r²SCAN run on Ir4InSe8 in #216 finished: Ir-site Vzz = -9.27 ×10²¹ V/m², η of the EFG at Ir = 0.00, magnitude of the Ir quadrupole coupling constant = 183 MHz, Ir NQR frequency ν_NQR (highest line) = 91.4 MHz
r2SCAN+rVV10 run on O2AuF6 in #2 finished: Au-site Vzz = -7.37 ×10²¹ V/m², η of the EFG at Au = 0.25, magnitude of the Au quadrupole coupling constant = 97.4 MHz, Au NQR frequency ν_NQR (highest line) = 49.2 MHz
r²SCAN run on Cu3Pt in #139 finished: Pt-site Vzz = 2.28 ×10²¹ V/m², η of the EFG at Pt = 0.00
r²SCAN run on Zr3Rh2Au3 in P-62m finished: Au-site Vzz = 29.1 ×10²¹ V/m², η of the EFG at Au = 0.14, magnitude of the Au quadrupole coupling constant = 385 MHz, Au NQR frequency ν_NQR (highest line) = 193 MHz
r²SCAN run on ZnIrTa in #189 finished: Ta-site Vzz = -8.63 ×10²¹ V/m²
r²SCAN run on AuRhHf2 in #12 finished: Au-site Vzz = 32.1 ×10²¹ V/m², η of the EFG at Au = 0.38, magnitude of the Au quadrupole coupling constant = 425 MHz, Au NQR frequency ν_NQR (highest line) = 218 MHz
r²SCAN run on Au2BaF8 in #97 finished: Au-site Vzz = -20.9 ×10²¹ V/m², η of the EFG at Au = 0.00
r²SCAN run on In2AuS in #166 finished: Au-site Vzz = -17.2 ×10²¹ V/m², η of the EFG at Au = 0.00, magnitude of the Au quadrupole coupling constant = 227 MHz, Au NQR frequency ν_NQR (highest line) = 113 MHz
r2SCAN+rVV10 run on Pt2Ba2Sb in #15 finished: Pt-site Vzz = 37.6 ×10²¹ V/m², η of the EFG at Pt = 0.48
r²SCAN run on Pd2RhTi3 in #47 finished: Rh-site Vzz = -4.41 ×10²¹ V/m², η of the EFG at Rh = 0.46, Pd-site Vzz = -2.67 ×10²¹ V/m², η of the EFG at Pd = 0.40, magnitude of the Pd quadrupole coupling constant = 42.7 MHz, Pd NQR frequency ν_NQR (highest line) = 12.4 MHz
r²SCAN run on ZnAuCu4 in #191 finished: Au-site Vzz = -7.97 ×10²¹ V/m², η of the EFG at Au = 0.00
r²SCAN run on BaPt4B in P6/mmm finished: B-site Vzz = -0.21 ×10²¹ V/m², magnitude of the B quadrupole coupling constant = 0.209 MHz, B NQR frequency ν_NQR (highest line) = 0.104 MHz
r²SCAN run on KIrCl2F4 in P42/mcm finished: Ir-site Vzz = 39.8 ×10²¹ V/m², η of the EFG at Ir = 0.03
r²SCAN run on PtCrTa6 in #139 finished: Pt-site Vzz = -4.62 ×10²¹ V/m², η of the EFG at Pt = 0.00
r²SCAN run on CuPtZr4 in #65 finished: Pt-site Vzz = -9.25 ×10²¹ V/m², η of the EFG at Pt = 0.32
r²SCAN run on ZnAu2Sb in #12 finished: Au-site Vzz = 6.54 ×10²¹ V/m², η of the EFG at Au = 0.90, magnitude of the Au quadrupole coupling constant = 86.5 MHz, Au NQR frequency ν_NQR (highest line) = 48.7 MHz